Simulation summary

When an O atom (of a hydroxyl; neighbours Zn at 2.08 Å (which has 4 O), In at 2.20 Å (5 O), In at 2.21 Å (6 O); H at 0.975 Å; 0.98 Å from the defect) at interstitial H (charge -1; as a hydroxyl; nearest metals In at 2.5 Å, Zn at 2.5 Å, In at 2.8 Å, Ga at 2.9 Å and In at 3.0 Å) in amorphous InGaZnO4 of low density (4.75 g/cm³) is calculated with HSE06 on r2SCAN geometries (remark: such values missed their lab check; a learned potential made the glass; metals trap two of the electrons, and in HSE06 such forms are almost never as stable as charge +1), the quadrupole coupling C_Q of ¹⁷O is -6.24 MHz and the field-gradient asymmetry η is 0.36.

When the gas-phase ion-pair formation e⁻ + AsH(vinyl) → AsH⁻ + C2H3⁺ + e⁻ is calculated with PBE0-D3(BJ)//ωB97X-D3(BJ) (remark: not checked against measurements), the thermochemical threshold energy at 0 K is 10.70 eV.

We ran B2GP-PLYP-D3(BJ)//ωB97X-D3(BJ) on the gas-phase dissociative electron attachment e⁻ + VS → V + S⁻ (remark: not checked against measurements; a ground state's spin is unsure) and found that its thermochemical threshold energy at 0 K is 2.12 eV.

When a free-standing 0.73 nm thick (111) film of Mo (space group Im-3m) (8 atomic layers, with 5.8 N atoms/nm² adsorbed in an ordered layer on the top face) is calculated with PBEsol on rescaled r2SCAN geometries, the density of states at the Fermi level (per atom of the conductor) is 0.632 states/(eV atom).